Simulation summary

[RPBE] substitutional P on the Sc sublattice at the Σ3 (112)/[1-10] STGB in L1_2 Al3Sc, one solute atom per 1.64 nm² (remark: not checked against measurements; the solute relaxes over 1 Å off that site): ΔE_seg for the lowest-energy segregation site, bulk Al3Sc substitutional reference (negative = attractive) = -1.70 eV